r2SCAN+rVV10 with HSE06 band edges predicts that the fluorite CaF2(110)/tetragonal SnO(001) heterojunction has a valence band offset (CaF2 relative to SnO) of -4.48 eV and a conduction band offset (CaF2 relative to SnO) of 4.77 eV.

r2SCAN+rVV10 gives the hexagonal Sr(0001)/tetragonal TiSb2(112) interface a W_sep of 1.89 J/m², a shortest interatomic distance across the interface of 3.17 Å and a contact potential across the interface of -1.62 eV.